First-principles data

| Compound | System | Method | Remark | Result |
|---|---|---|---|---|
| the reaction N2O* → NO* + N* on Rh(111) | - | RPBE//rev-vdW-DF2 | - | ETS − E(gas-phase reactant) 0.59 eV |
| atomic O adsorbed on amorphous SiO2 with 4.1 Si-CH3 per nm² | surface concentration 0.69E14 cm-2 | HSE06-D3//r²SCAN+rVV10 | not checked against measurements; one small patch, and a learned potential made the glass; at best metastable, as a reacted form is lower in r2SCAN+rVV10; a bond of the surface opens | adsorption energy (negative if bound) -1.53 eV; adsorption energy relative to ½ O2 1.18 eV |